DFT results

clinopyroxene magnesium metagermanate in C2/c; r2SCAN+rVV10; max. principal κL (300 K, BTE, r2SCAN): 19.51 W/(m K)
ordered In0.875Al0.125P in F-43m; r2SCAN; max. principal κL (300 K, BTE, r2SCAN): 36.78 W/(m K); κL(isotopically pure)/κL(natural) − 1 (r2SCAN, 300 K): 0.9 %